Relaxed structures from a DFT study of interstitial H near the interface of HfSiO4 on Si(001)

They can include metastable forms and reference structures, such as a clean host or a free molecule. Learned potentials proposed many of the starting structures, and made any amorphous part.

A periodic cell (H5Hf19O88Si123, charge -1), relaxed in r2SCAN:
235
Lattice="10.8885 0 0 0 10.8885 0 -1.2979 0.0441 32.6726" pbc="T T T"
O 9.258 1.444 0.125
O 0.984 3.919 0.051
O 3.991 7.188 0.238
Si 4.906 5.851 0.437
Si 0.09 5.247 0.46
Si 5.644 10.289 0.483
Si 8.086 2.485 0.617
Si 10.381 0.366 0.661
Si 2.181 2.98 0.695
Si 2.608 7.947 0.679
Si 7.444 8.68 0.656
Si 6.483 1.26 1.8
Si 3.795 4.229 1.834
Si 9.265 4.178 1.768
Si 6.518 6.88 1.835
Si 3.807 9.598 1.852
Si 9.209 9.611 1.885
Si 1.041 1.46 2.033
Si 1.117 6.736 1.982
Si 5.157 2.753 3.107
Si 7.902 5.509 3.147
Si 2.469 0.067 3.238
Si 10.598 8.198 3.187
Si 7.867 0.049 3.297
Si 10.559 2.859 3.292
Si 5.119 8.188 3.25
Si 2.486 5.468 3.363
Si 6.531 4.119 4.503
Si 3.81 1.447 4.574
Si 9.222 1.447 4.62
Si 9.232 6.856 4.567
Si 1.085 9.565 4.558
Si 6.495 9.551 4.614
Si 1.072 4.131 4.671
Si 3.814 6.867 4.675
Si 5.147 0.061 5.946
Si 10.613 0.054 5.924
Si 5.197 5.466 5.941
Si 2.438 2.751 5.982
Si 7.861 2.797 5.952
Si 10.589 5.518 5.967
Si 2.423 8.233 5.976
Si 7.872 8.194 5.956
Si 1.075 1.384 7.335
Si 6.514 1.417 7.305
Si 3.813 4.13 7.306
Si 9.232 4.144 7.327
Si 6.53 6.827 7.338
Si 1.062 6.868 7.323
Si 3.79 9.594 7.333
Si 9.248 9.577 7.285
Si 7.88 0.04 8.643
Si 2.441 5.498 8.649
Si 2.431 0.043 8.715
Si -0.292 2.765 8.679
Si 5.165 2.775 8.667
Si 7.886 5.483 8.718
Si -0.294 8.227 8.669
Si 5.153 8.208 8.682
Si 3.822 1.424 10.034
Si 9.214 1.394 10.026
Si 1.099 4.136 10.02
Si 3.775 6.845 10.044
Si 9.25 6.873 10.046
Si 6.539 9.571 10.034
Si 6.507 4.115 10.066
Si 1.062 9.55 10.059
Si -0.32 0.027 11.378
Si 5.18 0.057 11.385
Si 7.846 2.721 11.42
Si 2.488 2.801 11.385
Si -0.259 5.507 11.372
Si 5.139 5.493 11.409
Si 2.419 8.188 11.433
Si 7.883 8.21 11.423
Si 1.101 1.398 12.634
Si 9.244 4.133 12.666
Si 3.829 9.577 12.723
Si 6.484 1.373 12.848
Si 3.826 4.141 12.829
Si 1.066 6.822 12.825
Si 6.493 6.848 12.77
Si 9.229 9.576 12.802
Si -0.232 2.773 13.933
Si 2.437 0.058 14.009
Si 7.85 5.415 14.049
Si 5.166 8.262 14.146
Si 5.148 2.763 14.245
Si 2.463 5.49 14.208
Si -0.325 8.189 14.167
Si 7.844 10.88 14.213
Si 9.313 1.464 15.296
Si 1.054 4.048 15.427
Si 9.086 6.836 15.438
Si 1.148 9.576 15.406
Si 3.665 1.394 15.513
Si 6.601 4.086 15.585
Si 3.852 6.887 15.553
Si 6.521 9.508 15.692
Si -0.137 0.204 16.606
Si -0.501 5.314 16.589
Si 5.62 5.89 16.718
Si 8.358 2.975 16.806
Si 2.732 8.539 16.831
Si 4.894 10.8 16.829
Si 2.009 2.452 16.899
Si 7.321 7.555 16.898
O 9.358 4.216 17.256
O 0.892 1.281 17.371
O 3.848 9.648 17.524
H 9.97 10.347 17.623
O 0.321 6.194 17.676
O 5.354 0.825 18.116
O 8.213 2.046 18.108
H 5.242 5.536 18.109
O 2.065 8.219 18.291
O 2.371 2.979 18.384
O 7.627 7.539 18.509
Hf 0.579 7.168 19.324
O 3.147 0.638 19.625
Si 4.78 0.996 19.615
O -0.312 0.444 19.845
O 9.911 8.561 19.778
Hf 3.194 9.414 19.918
Hf 8.838 1.714 19.971
Hf 1.516 2.093 20.004
O 9.811 5.88 20.011
O 4.154 7.725 20.079
O 5.087 2.44 20.242
O -0.118 3.257 20.154
O 7.505 0.379 20.301
O 4.336 5.034 20.259
O 1.949 6.245 20.322
O 8.319 3.633 20.449
Hf 8.233 7.279 20.38
O 1.267 9.204 20.361
Si -0.233 9.837 20.522
O 5.2 10.529 20.473
Si 9.708 4.383 20.725
Si 3.521 6.362 20.735
Si 4.244 3.612 21.029
O 2.7 3.169 21.107
O 7.603 8.983 21.278
Si 6.621 10.354 21.448
O 7.041 6.215 21.66
O 1.39 0.939 21.897
O 9.329 1.655 22.11
O 3.174 9.758 22.058
O -0.633 9.899 22.08
O 9.951 4.723 22.3
O 3.63 6.567 22.313
O 9.291 7.353 22.346
O 4.907 3.868 22.516
O 5.74 9.237 22.605
Si 2.672 0.293 22.73
O 6.914 0.564 22.656
O 3.843 1.35 22.917
Si 8.024 1.656 23.135
Si 9.658 6.03 23.224
Hf 7.351 8 23.212
Hf -0.178 0.374 23.345
Hf 4.14 8.186 23.335
O 7.333 3.093 23.393
Hf 6.542 5.029 23.357
O 5.74 6.958 23.91
O 2.104 7.987 24.024
O 8.25 5.895 24.06
O 1.861 10.889 24.114
Hf 4.593 2.655 24.23
O 0.047 6.193 24.168
O 8.911 0.979 24.358
O 7.842 9.135 24.67
Si 1.35 6.814 24.875
O 5.654 1.231 25.034
O -0.234 9.997 24.956
O 5.613 4.371 25.171
O 2.433 5.641 25.18
O 4.027 9.21 25.157
O 3.007 3.095 25.314
Hf 1.791 9.411 25.756
Hf 8.878 10.303 25.83
Si 2.497 4.37 26.185
O 0.972 7.666 26.195
Si 5.899 1.061 26.605
Si 4.561 9.228 26.696
O 7.445 0.675 26.934
O -1.055 1.134 26.948
O 1.023 4.241 26.87
O 5.692 8.124 27.05
O 5.08 10.685 27.148
Hf 5.662 4.399 27.245
O 1.24 10.661 27.173
O 5.555 2.47 27.274
O 3.542 4.617 27.428
O 9.011 9.153 27.424
O 3.174 9.067 27.489
O 7.587 4.638 27.744
Si 0.219 0.757 27.819
O 1.117 2.014 28.39
O 5.187 6.131 28.642
Si 5.855 7.62 28.618
Hf 8.411 1.054 28.706
Hf 0.565 4.074 28.731
O 9.511 3.098 28.893
Si 8.538 8.849 28.942
Si 8.576 4.475 29.016
O 7.444 7.626 28.981
O 3.524 0.937 29.076
O -1.003 5.48 29.132
O -0.563 0.252 29.172
O 5.151 3.786 29.529
O 1.548 5.719 29.506
O 7.863 10.216 29.488
Si 2.269 1.733 29.617
O 5.002 8.577 29.573
O 7.056 1.992 29.726
Hf 3.59 5.09 29.687
Hf 3.505 9.873 29.689
O 2.344 3.357 29.887
O -1.028 8.495 29.86
O 1.806 8.99 29.947
O 7.631 4.433 30.333
Si 6.433 3.309 30.403
Hf 0.002 6.775 30.588
O 1.532 0.78 30.683
Hf 0.266 10.057 30.726
O 3.936 5.445 31.566
O 3.975 10.386 31.579
O 9.432 6.12 31.757
O 6.03 3.1 31.949
H 0.963 5.976 31.959
H 6.554 8.335 31.951
O 0.437 8.378 32.015
O -0.999 10.773 32.053
H 1.585 2.348 32.267

A periodic cell (H5Hf19O88Si123, net moment 1 μB), relaxed in r2SCAN:
235
Lattice="10.8885 0 0 0 10.8885 0 -1.2979 0.0441 32.6726" pbc="T T T"
Si 0.241 5.496 0.147
O 3.64 6.899 0.127
O 9.186 1.458 0.159
Si 8.289 2.825 0.213
O 0.57 3.897 0.327
Si 4.774 5.762 0.471
Si 5.51 10.167 0.478
O 6.769 2.363 0.618
Si 10.274 0.351 0.666
Si 1.904 2.983 0.703
Si 2.511 7.941 0.716
Si 7.324 8.598 0.666
Si 6.207 1.238 1.705
Si 3.629 4.142 1.818
Si 6.365 6.832 1.865
Si 3.742 9.507 1.913
Si 9.077 9.593 1.858
Si 9.129 4.07 2.025
Si 0.955 6.764 1.979
Si 0.933 1.378 2.068
Si 4.944 2.666 3.138
Si 7.73 0.091 3.207
Si 7.713 5.454 3.216
Si 10.426 8.179 3.197
Si 2.339 5.442 3.321
Si 5.023 8.127 3.32
Si 2.356 10.866 3.261
Si 10.477 2.754 3.39
Si 6.347 4.041 4.53
Si 3.652 1.377 4.625
Si 9.081 6.82 4.585
Si 0.945 9.505 4.578
Si 6.401 9.566 4.592
Si 9.084 1.374 4.655
Si 0.968 4.109 4.692
Si 3.672 6.802 4.687
Si 5.04 0.024 5.965
Si 2.315 2.723 6.016
Si 7.732 2.756 5.963
Si 5.051 5.414 5.969
Si 10.465 5.491 5.974
Si 2.301 8.185 5.99
Si 7.753 8.191 5.961
Si 10.487 10.885 5.954
Si 0.949 1.351 7.349
Si 6.404 1.379 7.328
Si 3.696 4.084 7.347
Si 9.115 4.11 7.329
Si 0.947 6.827 7.341
Si 6.408 6.803 7.329
Si 9.139 9.53 7.319
Si 3.681 9.551 7.338
Si 2.332 0.018 8.716
Si 5.069 2.742 8.693
Si 10.485 2.741 8.691
Si 2.331 5.465 8.672
Si 7.78 5.466 8.712
Si 5.049 8.177 8.692
Si 10.496 8.191 8.693
Si 7.78 10.899 8.664
Si 3.726 1.391 10.047
Si 9.117 1.368 10.04
Si 0.996 4.104 10.038
Si 6.442 9.54 10.047
Si 6.418 4.094 10.072
Si 3.68 6.815 10.054
Si 9.153 6.839 10.059
Si 0.974 9.525 10.065
Si 5.096 0.036 11.397
Si 7.764 2.707 11.428
Si 2.403 2.78 11.396
Si -0.347 5.484 11.388
Si 5.059 5.474 11.415
Si 2.337 8.17 11.439
Si 7.802 8.189 11.433
Si -0.398 10.899 11.384
Si 1.024 1.377 12.646
Si 9.166 4.11 12.682
Si 3.752 9.554 12.731
Si 3.754 4.123 12.833
Si 0.991 6.805 12.83
Si 6.422 6.825 12.776
Si 9.158 9.561 12.805
Si 6.41 1.358 12.853
Si -0.299 2.76 13.946
Si 2.372 0.044 14.017
Si 7.786 5.402 14.062
Si 5.107 8.248 14.144
Si 5.09 2.758 14.249
Si 2.403 5.484 14.21
Si -0.386 8.183 14.171
Si 7.786 10.875 14.214
Si 9.253 1.454 15.314
Si 1.001 4.04 15.427
Si 9.037 6.826 15.438
Si 1.088 9.567 15.418
Si 3.617 1.382 15.505
Si 6.544 4.079 15.602
Si 3.805 6.876 15.553
Si 6.474 9.493 15.68
Si -0.184 0.204 16.622
Si -0.538 5.318 16.595
Si 5.574 5.892 16.729
Si 8.315 2.983 16.821
Si 2.703 8.542 16.818
Si 4.868 10.799 16.813
Si 1.974 2.446 16.885
Si 7.285 7.552 16.899
O 9.313 4.229 17.264
O 0.856 1.284 17.366
O 3.817 9.657 17.522
O 0.301 6.197 17.675
H 9.93 10.364 17.656
O 5.367 0.814 18.095
O 8.197 2.07 18.139
H 5.195 5.544 18.118
O 2.066 8.217 18.29
O 2.37 2.973 18.364
O 7.633 7.554 18.508
Hf 0.608 7.164 19.319
O 3.189 0.651 19.633
Si 4.823 1.003 19.602
O 9.956 8.58 19.776
O -0.263 0.467 19.858
Hf 3.222 9.423 19.884
Hf 8.884 1.742 19.973
Hf 1.559 2.11 20.002
O 9.842 5.892 20.019
O 4.189 7.741 20.044
O 5.138 2.458 20.205
O -0.081 3.271 20.155
O 4.377 5.06 20.221
O 7.564 0.4 20.319
O 1.986 6.253 20.32
Hf 8.288 7.312 20.354
O 1.312 9.22 20.37
O 8.36 3.651 20.497
Si -0.185 9.855 20.523
O 5.256 10.547 20.47
Si 9.757 4.4 20.743
Si 3.562 6.383 20.71
Si 4.302 3.637 20.986
O 2.762 3.183 21.093
O 7.668 9.004 21.28
Si 6.673 10.368 21.446
O 7.114 6.246 21.649
O 1.461 0.959 21.905
O 9.387 1.677 22.123
O 3.234 9.755 22.05
O -0.576 9.923 22.087
O -0.849 4.745 22.309
O 3.697 6.594 22.288
O 9.372 7.375 22.36
O 4.993 3.906 22.459
O 5.804 9.245 22.602
Si 2.749 0.295 22.715
O 6.97 0.559 22.674
O 3.945 1.33 22.898
Si 8.079 1.657 23.14
Si 9.753 6.053 23.236
Hf 7.432 8.022 23.204
Hf -0.104 0.406 23.331
Hf 6.632 5.066 23.3
Hf 4.207 8.195 23.325
O 7.331 3.07 23.398
O 5.819 6.964 23.894
O 2.179 7.996 24.04
Hf 4.767 2.642 24.136
O 8.332 5.899 24.051
O 1.943 10.906 24.108
O 0.146 6.191 24.194
O 8.979 0.998 24.365
O 7.92 9.15 24.675
Si 1.453 6.811 24.903
O -0.142 10.023 24.958
O 5.777 1.284 25.088
O 3.215 3.127 25.248
O 5.76 4.397 25.152
O 2.587 5.682 25.218
O 4.094 9.245 25.16
Hf 1.853 9.436 25.727
Hf 8.96 10.324 25.811
Si 2.727 4.37 26.169
O 1.071 7.677 26.219
Si 6.024 1.101 26.65
Si 4.645 9.271 26.689
O 7.566 0.676 26.945
O -0.926 1.193 26.943
O 1.258 4.206 26.857
Hf 5.898 4.434 27.149
O 5.757 8.146 27.051
O 1.343 10.671 27.19
O 5.177 10.722 27.155
O 5.804 2.508 27.395
O 3.785 4.548 27.422
O 9.101 9.171 27.404
O 3.267 9.087 27.503
O 7.82 4.758 27.638
Si 0.345 0.805 27.812
O 1.271 2.025 28.423
O 5.389 6.075 28.617
Si 5.931 7.613 28.601
Hf 8.555 1.124 28.682
Hf 0.81 4.141 28.714
O -1.108 3.292 28.809
Si 8.871 4.687 28.865
O -0.695 5.706 28.888
Si 8.593 8.911 28.909
O 7.506 7.695 28.99
O 3.618 0.832 29.142
O -0.458 0.314 29.169
O 1.906 5.785 29.419
O 7.954 10.296 29.452
O 5.004 8.493 29.573
Hf 3.478 9.75 29.638
Si 2.399 1.706 29.651
Hf 3.895 4.984 29.74
O -0.979 8.534 29.828
O 1.7 8.851 29.834
O 7.47 2.169 29.866
O 2.557 3.326 29.91
O 5.482 3.809 29.882
Hf 0.491 7.112 30.147
O 8 4.699 30.242
Si 6.914 3.5 30.599
O 1.617 0.761 30.714
Hf 0.254 10.164 30.797
O -0.12 5.925 31.54
O 3.988 5.411 31.638
O 3.801 10.146 31.576
H 6.423 8.229 31.964
O 0.507 8.493 31.997
O -1.078 10.825 32.028
H 1.124 2.501 32.099
H 8.418 5.782 32.469

A periodic cell (H5Hf19O88Si123, charge -1), relaxed in r2SCAN:
235
Lattice="10.8885 0 0 0 10.8885 0 -1.2979 0.0441 32.6726" pbc="T T T"
O 3.612 6.869 0.095
O 9.162 1.393 0.155
H 3.424 1.759 0.186
Si 2.303 2.796 0.255
Si 10.751 6.016 0.259
Si 4.779 5.748 0.456
Si 5.58 10.219 0.498
O 9.988 4.627 0.61
Si 10.336 0.378 0.697
Si 7.995 2.426 0.664
Si 2.546 7.952 0.744
Si 7.392 8.652 0.668
Si 3.652 4.068 1.735
Si 6.358 1.22 1.77
Si 6.412 6.855 1.808
Si 1.092 1.548 1.884
Si 9.161 4.01 1.909
Si 3.793 9.553 1.885
Si 9.16 9.6 1.893
Si 1.032 6.832 2.086
Si 5.072 2.741 3.092
Si 7.821 5.496 3.15
Si 2.382 0.067 3.18
Si 7.797 0.044 3.271
Si 10.593 2.782 3.309
Si 2.421 5.393 3.277
Si 5.077 8.146 3.283
Si 10.518 8.249 3.277
Si 6.474 4.077 4.501
Si 3.752 1.407 4.55
Si 9.188 1.408 4.61
Si 3.735 6.794 4.638
Si 9.156 6.84 4.581
Si 6.454 9.538 4.618
Si 1.049 9.591 4.586
Si 1.041 4.112 4.675
Si 5.095 0.042 5.94
Si 7.832 2.775 5.94
Si 5.143 5.434 5.931
Si 10.566 0.044 5.953
Si 2.407 2.728 5.979
Si 10.539 5.496 5.959
Si 2.381 8.199 5.957
Si 7.82 8.183 5.975
Si 1.033 1.381 7.344
Si 6.479 1.396 7.293
Si 3.778 4.099 7.311
Si 9.194 4.121 7.326
Si 1.019 6.847 7.315
Si 6.472 6.806 7.334
Si 3.749 9.562 7.323
Si 9.21 9.554 7.301
Si 7.841 0.025 8.646
Si 2.403 5.477 8.644
Si 2.394 0.021 8.706
Si -0.328 2.757 8.691
Si 5.139 2.752 8.668
Si 7.845 5.466 8.709
Si -0.327 8.204 8.674
Si 5.111 8.19 8.686
Si 3.791 1.4 10.029
Si 9.179 1.379 10.03
Si 1.067 4.124 10.027
Si 3.737 6.824 10.044
Si 9.214 6.851 10.046
Si 6.504 9.553 10.036
Si 6.477 4.097 10.067
Si 1.031 9.533 10.059
Si 5.151 0.042 11.388
Si 7.818 2.709 11.425
Si 2.462 2.785 11.383
Si -0.289 5.495 11.377
Si 5.11 5.478 11.408
Si 2.389 8.174 11.435
Si 7.855 8.195 11.424
Si -0.349 10.902 11.379
Si 1.076 1.383 12.635
Si 9.219 4.119 12.673
Si 3.803 9.561 12.726
Si 3.802 4.125 12.829
Si 1.039 6.811 12.829
Si 6.468 6.832 12.771
Si 9.204 9.562 12.804
Si 6.458 1.36 12.851
Si -0.253 2.761 13.937
Si 2.415 0.046 14.013
Si 7.829 5.404 14.055
Si 5.147 8.25 14.147
Si 5.128 2.753 14.249
Si 2.443 5.481 14.208
Si -0.347 8.181 14.173
Si 7.824 10.87 14.215
Si 9.294 1.454 15.302
Si 1.037 4.039 15.429
Si 9.068 6.827 15.443
Si 1.129 9.568 15.414
Si 3.647 1.383 15.515
Si 6.582 4.077 15.593
Si 3.837 6.876 15.556
Si 6.505 9.496 15.694
Si -0.153 0.199 16.614
Si -0.514 5.308 16.593
Si 5.604 5.883 16.727
Si 8.345 2.97 16.812
Si 2.722 8.533 16.831
Si 4.885 10.794 16.831
Si 1.997 2.445 16.899
Si 7.308 7.546 16.907
O 9.344 4.212 17.263
O 0.877 1.279 17.377
O 3.836 9.645 17.536
H 9.956 10.35 17.638
O 0.311 6.186 17.683
O 5.356 0.816 18.119
O 8.21 2.047 18.123
H 5.224 5.529 18.116
O 2.067 8.21 18.298
O 2.371 2.97 18.385
O 7.628 7.535 18.52
Hf 0.588 7.159 19.327
O 3.162 0.638 19.64
Si 4.795 0.994 19.621
O 9.926 8.562 19.785
O -0.291 0.446 19.856
Hf 3.204 9.41 19.908
Hf 8.856 1.717 19.974
Hf 1.53 2.093 20.009
O 9.82 5.879 20.025
O 4.164 7.725 20.084
O 5.105 2.441 20.243
O -0.101 3.26 20.167
O 7.528 0.38 20.314
O 4.351 5.038 20.265
O 1.96 6.239 20.327
Hf 8.251 7.285 20.383
O 1.284 9.203 20.37
O 8.337 3.631 20.471
Si -0.215 9.837 20.529
O 5.219 10.533 20.485
Si 9.725 4.384 20.743
Si 3.531 6.364 20.741
Si 4.263 3.614 21.028
O 2.721 3.166 21.113
O 7.62 8.986 21.29
Si 6.64 10.359 21.459
O 7.066 6.221 21.67
O 1.413 0.941 21.91
O 9.361 1.65 22.118
O 3.192 9.752 22.067
O -0.609 9.898 22.09
O 9.978 4.73 22.316
O 3.639 6.573 22.319
O 9.318 7.358 22.362
O 4.93 3.874 22.516
O 5.76 9.244 22.622
Si 2.696 0.287 22.737
O 6.94 0.569 22.667
O 3.868 1.342 22.936
Si 8.054 1.661 23.14
Si 9.686 6.036 23.242
Hf 7.372 8.003 23.219
Hf -0.153 0.38 23.344
Hf 4.157 8.185 23.345
O 7.382 3.11 23.377
Hf 6.581 5.028 23.354
O 5.76 6.961 23.915
O 8.273 5.904 24.074
O 2.121 7.97 24.056
O 1.884 10.888 24.124
Hf 4.607 2.674 24.222
O 0.069 6.185 24.202
O 8.939 0.987 24.369
O 7.875 9.143 24.675
Si 1.373 6.799 24.916
O 5.737 1.314 25.029
O -0.2 10.005 24.971
O 5.664 4.372 25.174
O 2.455 5.631 25.241
O 4.019 9.215 25.168
O 3.047 3.09 25.347
Hf 1.792 9.416 25.76
Hf 8.906 10.307 25.833
Si 2.572 4.361 26.246
O 0.994 7.665 26.231
Si 5.966 1.096 26.594
Si 4.571 9.274 26.699
O 7.493 0.657 26.941
O -1.008 1.162 26.969
O 1.132 4.226 26.993
O 5.711 8.183 27.066
O 5.088 10.743 27.078
Hf 5.781 4.425 27.242
O 1.237 10.617 27.236
O 5.71 2.492 27.325
O 3.668 4.589 27.443
O 9.038 9.139 27.417
O 3.195 9.092 27.514
O 7.702 4.743 27.724
Si 0.252 0.768 27.852
O 1.186 1.991 28.438
O 5.24 6.154 28.633
Si 5.851 7.66 28.625
Hf 8.452 1.104 28.71
O 9.62 3.211 28.87
Hf 0.667 4.066 28.854
Si 8.532 8.876 28.925
Si 8.731 4.622 28.972
O -0.829 5.62 29.035
O 7.432 7.673 29.009
O 3.612 0.833 29.084
O -0.557 0.297 29.207
O 5.371 3.833 29.543
O 1.755 5.724 29.538
O 7.886 10.258 29.462
Si 2.378 1.674 29.608
O 4.953 8.583 29.578
Hf 3.759 5.029 29.717
Hf 3.388 9.783 29.709
O -1.038 8.489 29.845
O 7.261 2.089 29.851
O 2.526 3.287 29.885
O 1.659 8.756 29.921
O 7.815 4.593 30.32
Hf 0.372 7.042 30.311
Si 6.649 3.437 30.469
O 1.644 0.604 30.595
Hf 0.199 10.101 30.791
O 3.976 5.41 31.599
O 3.858 10.216 31.597
O -0.407 5.895 31.678
H 6.475 8.34 31.947
O 6.164 3.256 31.992
O -1.094 10.789 32.03
O 0.423 8.445 32.057
H 8.435 7.074 32.547

A periodic cell (H5Hf19O88Si123, charge -1), relaxed in r2SCAN:
235
Lattice="10.8885 0 0 0 10.8885 0 -1.2979 0.0441 32.6726" pbc="T T T"
O 1.072 3.955 0.088
O 9.194 1.437 0.175
Si 4.542 5.808 0.234
Si 0.17 5.284 0.455
Si 5.618 10.296 0.488
Si 8.052 2.518 0.621
Si 10.33 0.352 0.653
Si 2.166 2.909 0.747
Si 7.365 8.661 0.659
Si 1.959 8.549 1.074
H 1.002 9.623 1.515
Si 9.232 4.239 1.716
Si 6.228 6.902 1.709
Si 6.432 1.289 1.797
Si 3.753 4.193 1.852
Si 3.843 9.61 1.929
Si 9.144 9.583 1.882
Si 0.969 1.433 2.063
Si 1.013 6.736 2.109
Si 7.734 5.538 3.031
Si 5.105 2.743 3.139
Si 2.434 0.076 3.281
Si 7.814 0.055 3.281
Si 10.5 2.895 3.274
Si 5.072 8.186 3.308
Si 10.45 8.171 3.275
Si 2.461 5.461 3.378
Si 6.481 4.128 4.491
Si 3.746 1.461 4.617
Si 9.167 1.464 4.603
Si 9.05 6.838 4.571
Si 1.015 9.558 4.571
Si 6.45 9.571 4.633
Si 1.01 4.146 4.674
Si 3.757 6.864 4.708
Si 10.555 0.068 5.923
Si 7.807 2.804 5.947
Si 10.483 5.521 5.946
Si 5.088 0.067 5.966
Si 2.37 2.771 6.003
Si 5.15 5.465 5.954
Si 2.352 8.231 5.993
Si 7.784 8.204 5.995
Si 1.014 1.39 7.346
Si 6.461 1.426 7.309
Si 3.757 4.138 7.319
Si 9.174 4.139 7.335
Si 0.975 6.864 7.315
Si 3.729 9.591 7.344
Si 9.194 9.584 7.289
Si 6.457 6.83 7.369
Si 7.826 0.046 8.649
Si 2.371 5.504 8.648
Si 2.376 0.046 8.722
Si 5.112 2.778 8.676
Si 10.539 2.768 8.692
Si 7.833 5.484 8.727
Si 5.084 8.209 8.705
Si 10.537 8.233 8.676
Si 3.771 1.424 10.04
Si 9.16 1.394 10.037
Si 1.047 4.137 10.029
Si 6.487 9.573 10.041
Si 6.456 4.116 10.075
Si 3.706 6.845 10.055
Si 9.199 6.875 10.053
Si 1.012 9.551 10.066
Si -0.368 0.028 11.385
Si 5.132 0.06 11.393
Si 7.796 2.723 11.43
Si 2.441 2.803 11.392
Si -0.307 5.511 11.38
Si 5.085 5.494 11.412
Si 2.365 8.192 11.446
Si 7.835 8.212 11.429
Si 1.058 1.396 12.64
Si 9.2 4.133 12.673
Si 3.785 9.576 12.731
Si 3.783 4.139 12.836
Si 1.019 6.821 12.836
Si 6.448 6.845 12.772
Si 9.186 9.575 12.808
Si 6.44 1.373 12.857
Si -0.271 2.774 13.939
Si 2.396 0.057 14.018
Si 7.807 5.413 14.056
Si 5.129 8.261 14.148
Si 2.423 5.49 14.214
Si -0.367 8.19 14.176
Si 7.806 10.881 14.218
Si 5.11 2.764 14.254
Si 9.277 1.463 15.301
Si 1.022 4.043 15.434
Si 9.05 6.832 15.443
Si 1.112 9.573 15.416
Si 3.634 1.389 15.517
Si 6.566 4.083 15.599
Si 3.82 6.884 15.554
Si 6.493 9.5 15.694
Si -0.172 0.204 16.612
Si -0.53 5.313 16.592
Si 5.585 5.891 16.726
Si 8.332 2.973 16.82
Si 2.707 8.536 16.831
Si 4.872 10.794 16.827
Si 1.984 2.445 16.903
Si 7.294 7.548 16.908
O 9.326 4.22 17.264
O 0.861 1.281 17.37
O 3.826 9.644 17.524
H 9.931 10.356 17.632
O 0.303 6.192 17.672
O 5.352 0.81 18.114
O 8.208 2.041 18.123
H 5.201 5.537 18.114
O 2.056 8.207 18.295
O 2.366 2.959 18.388
O 7.621 7.525 18.516
Hf 0.59 7.143 19.329
O 3.16 0.62 19.637
Si 4.793 0.975 19.619
O 9.925 8.542 19.777
O -0.289 0.422 19.851
Hf 3.204 9.394 19.925
Hf 8.857 1.692 19.977
Hf 1.533 2.076 20.018
O 9.823 5.855 20.015
O 4.167 7.704 20.056
O 5.107 2.419 20.245
O -0.103 3.236 20.16
O 7.531 0.35 20.3
O 4.361 5.014 20.258
O 1.97 6.216 20.311
Hf 8.251 7.258 20.378
O 1.282 9.175 20.379
O 8.335 3.608 20.468
Si -0.217 9.814 20.526
O 5.22 10.509 20.473
Si 9.724 4.361 20.736
Si 3.541 6.344 20.723
Si 4.269 3.594 21.032
O 2.724 3.152 21.114
O 7.619 8.958 21.282
Si 6.641 10.33 21.447
O 7.072 6.194 21.662
O 1.415 0.918 21.906
O 9.359 1.624 22.115
O 3.201 9.737 22.062
O -0.616 9.874 22.084
O 9.98 4.704 22.306
O 3.654 6.559 22.299
O 9.322 7.332 22.349
O 4.94 3.85 22.516
O 5.759 9.214 22.615
Si 2.701 0.272 22.735
O 6.937 0.538 22.651
O 3.874 1.326 22.93
Si 8.053 1.618 23.141
Si 9.694 6.013 23.231
Hf 7.374 7.972 23.212
Hf -0.151 0.343 23.349
Hf 4.164 8.154 23.348
O 7.377 3.066 23.385
Hf 6.59 4.995 23.357
O 5.765 6.928 23.909
O 2.117 7.963 24.007
O 8.284 5.878 24.066
O 1.892 10.864 24.119
Hf 4.642 2.638 24.226
O 0.084 6.16 24.178
O 8.935 0.923 24.357
O 7.876 9.091 24.68
Si 1.396 6.779 24.873
O 5.751 1.242 25.009
O -0.19 9.948 24.953
O 5.683 4.348 25.167
O 2.501 5.621 25.164
O 4.017 9.139 25.201
O 3.072 3.076 25.332
Hf 1.81 9.381 25.747
Hf 8.923 10.24 25.843
Si 2.588 4.367 26.196
O 1.037 7.624 26.204
Si 5.973 1.04 26.58
Si 4.578 9.224 26.733
O 7.492 0.584 26.943
O -1.002 1.13 26.9
O 1.129 4.275 26.913
O 5.748 8.167 27.1
O 5.069 10.712 27.078
Hf 5.788 4.386 27.246
O 1.295 10.651 27.163
O 5.697 2.454 27.267
O 3.663 4.608 27.414
O 9.096 9.085 27.426
O 3.21 9.046 27.564
Si 0.283 0.784 27.77
O 7.695 4.643 27.768
O 1.205 2.017 28.355
Hf 8.478 1.044 28.692
O 5.273 6.141 28.655
Si 5.914 7.642 28.659
Hf 0.652 4.103 28.772
O 9.612 3.083 28.896
Si 8.723 4.498 29.024
O 7.498 7.634 29.031
Si 8.657 8.796 28.961
O -0.499 0.282 29.122
O 3.592 0.834 29.066
O -0.853 5.479 29.103
O 5.317 3.774 29.475
O 8.009 10.19 29.494
Si 2.358 1.69 29.566
O 1.729 5.703 29.59
O 5.018 8.577 29.613
Hf 3.737 5.036 29.667
Hf 3.447 9.783 29.717
O 7.174 1.97 29.773
O 2.473 3.298 29.885
O -0.893 8.445 29.858
O 1.748 8.794 30.069
Si 6.571 3.315 30.403
O 7.777 4.431 30.355
O 1.609 0.697 30.607
Hf 0.21 10.122 30.725
Hf 0.533 7.006 30.757
O 4.045 5.371 31.554
O 3.907 10.329 31.595
O -0.994 6.192 31.765
O 6.064 3.128 31.92
H 6.484 8.343 31.95
O -1.07 10.917 31.963
O 0.357 8.608 32.141
H 1.552 2.257 32.31
O 1.905 6.565 32.298
